r²SCAN+rVV10//rev-vdW-DF2 predicts that Co(CO)4 on Al/Co-terminated CoAl(110) in the presence of preadsorbed hydrogen (4.4 × 10¹⁴ atoms/cm²) (cell cross-section 0.91 nm^2) (remark: the same calculation in rev-vdW-DF2 missed its lab check on clean surfaces; it may split as it lands; the slab's lower magnetic state isn't used) has an adsorption energy (negative if bound) of -3.92 eV.

rev-vdW-DF2 gives Si2Cl6 adsorbed on Si-terminated tetragonal MoSi2(112) precovered with 3.2 N(CH3)2 per nm² (cell cross-section 1.24 nm^2) (remark: this method missed its lab check on clean surfaces) an adsorption energy (negative if bound) of -0.58 eV and a change in adsorption energy from the clean surface (positive if weaker) of 0.00 eV.

rev-vdW-DF2 predicts that N2H4 adsorbed on Rh(211) precovered with 1.7 acac per nm² (1.78 nm² cell, acac: acetylacetonate) (remark: this method missed its lab check on clean surfaces) has an adsorption energy (negative if bound) of -1.85 eV.

HSE06-D3//r²SCAN+rVV10 predicts that SnCl4/m-HfO2(-111) (clean surface) (molecularly adsorbed at 0.76 per nm²) (remark: not checked against measurements) has an adsorption energy (negative if bound) of -2.97 eV.